We ran HSE06 on Al1 Cu3 Nb1 (Cmcm) (+1.5% uniaxial deformation along [001]) and found that its electronic DOS in a window of about ±0.2 eV centered on the Fermi energy is 0.325 states/eV per atom.
When C1 Si4 Sn3 (Pmm2) ((001) in-plane biaxial strain of +2%) is calculated with TM, the electronic DOS in a window of about ±0.2 eV centered on the Fermi energy is 0.158 states/eV per atom.
We ran r2SCAN on Al4 Ta3 (I4/mmm) and found that its electronic DOS in a window of about ±0.2 eV centered on the Fermi energy is 0.647 states/eV per atom.
When Al2 Cu2 Ir1 Pt1 (Fmm2) is calculated with BLYP, the electronic DOS in a window of about ±0.2 eV centered on the Fermi energy is 0.488 states/eV per atom.
When Mn1 Ni3 Se2 Te2 (Cmm2) is calculated with vdW-DF-cx, the electronic DOS in a window of about ±0.2 eV centered on the Fermi energy is 0.575 states/eV per atom.
We ran LDA on Al2 Cr1 Ni1 (P4/mmm) and found that its electronic DOS in a window of about ±0.2 eV centered on the Fermi energy is 0.633 states/eV per atom, its average Fermi velocity is 3.433 10⁵ m/s, its spin polarisation near the Fermi level is 17.47 % and its maximum atom-resolved spin moment is 1.817 μ_B.
When C2 Ge3 Hg1 (P3m1) is calculated with HSE06, the electronic DOS in a window of about ±0.2 eV centered on the Fermi energy is 0.201 states/eV per atom.
When Y3CuAg2Al3 (P-62m) is calculated with PBEsol, the electronic DOS in a window of about ±0.2 eV centered on the Fermi energy is 0.543 states/eV per atom.
When Ir2 Ni1 Sn1 (P4/mmm) (same cell size and shape as Co2NiSn) is calculated with PBEsol+SOC, the electronic DOS in a window of about ±0.2 eV centered on the Fermi energy is 0.709 states/eV per atom and the maximum atom-resolved spin moment is 0.000 μ_B.
When Nb2Ti3V4 (P-3m1) (+2% biaxial strain in the (0001) plane) is calculated with HISS, the electronic DOS in a window of about ±0.2 eV centered on the Fermi energy is 0.517 states/eV per atom, the strain energy is 13.46 meV/atom and the average in-plane stress (tensile positive) is 6.656 GPa.
We ran LDA (VWN) on ZnIr2Ge (Fm-3m) and found that its electronic DOS in a window of about ±0.2 eV centered on the Fermi energy is 0.399 states/eV per atom and its average Fermi velocity is 3.466 10⁵ m/s.
When In3 Pt2 (P-3m1) (-4.5% uniaxial deformation along [0001]) is calculated with vdW-DF3-opt2, the electronic DOS in a window of about ±0.2 eV centered on the Fermi energy is 0.247 states/eV per atom.
We ran r2SCAN on Cr1 Se4 Ta2 (C2/m) and found that its electronic DOS in a window of about ±0.2 eV centered on the Fermi energy is 0.417 states/eV per atom, its spin polarisation near the Fermi level is 39.84 % and its maximum atom-resolved spin moment is 3.455 μ_B.
We ran GAM on HfFe4Zr (F-43m) (+2% uniaxial strain along [001], other dimensions held) and found that its electronic DOS in a window of about ±0.2 eV centered on the Fermi energy is 0.551 states/eV per atom, its spin polarisation near the Fermi level is -0.89 % and its maximum atom-resolved spin moment is 2.256 μ_B.
We ran WC on Ba1 Co2 Si1 (Pmmn) and found that its electronic DOS in a window of about ±0.2 eV centered on the Fermi energy is 1.042 states/eV per atom, its spin polarisation near the Fermi level is -36.98 % and its maximum atom-resolved spin moment is 1.199 μ_B.
When Hf6InBi (Pm-3) is calculated with v2-sregTM, the electronic DOS in a window of about ±0.2 eV centered on the Fermi energy is 1.164 states/eV per atom.